| Formula | Symmetry | Case | experiment | Functional | Remark | Computed band gap [eV] |
|---|---|---|---|---|---|---|
| wurtzite AlN | P63mc | +2.25% shear strain between [0001] and [1-100] | unstrained AlN (hexagonal, P63mc): band gap = 6.3 eV | BLYP | - | 4.54 |
| wurtzite zinc sulfide | - | +2.25% [0001]/[11-20] shear strain | unstrained ZnS (2H, P63mc): band gap = 3.91 eV (2 K, gap at Gamma) | DD-r²SCANH | - | 3.88 |
| orthorhombic La<sub>2</sub>Ag<sub>4</sub>ZnIn<sub>3</sub> | Amm2 | - | - | HSE12 | - | 0.00 |
| emplectite CuBiS<sub>2</sub> | - | external pressure of 4.5 GPa | CuBiS2 (Pnma) at ambient pressure: band gap = 1.65 eV | WC | - | 0.52 |
| tetragonal SrPtAl<sub>2</sub>Si | I4mm | - | - | HSE | - | 0.00 |
| cubic Ba<sub>2</sub>IrPdO<sub>6</sub> | Fm-3m | - | - | GGA-PBEsol | not the ground state | 0.00 |
| tetragonal RuAl<sub>7</sub> | P4/mmm | - | - | LDA+SOC | - | 0.00 |
| AlB2-type ZrB2 | P6/mmm | +2.25% shear strain between [11-20] and [1-100] | - | GGA-PBEsol | - | 0.00 |
| monoclinic HgZn<sub>3</sub>S<sub>2</sub>Se<sub>2</sub> | Pm | ε_[100] = +2%, uniaxial | - | DD-PBE0+SOC | - | 1.65 |
| SrAu2Zn | R-3m | - | - | HSE | - | 0.00 |
| tetragonal BaScGa | P4/nmm | - | - | HISS | - | 0.00 |
| rhombohedral NbGaBr<sub>6</sub> | R-3 | - | - | DD-RSH-CAM | - | 1.37 |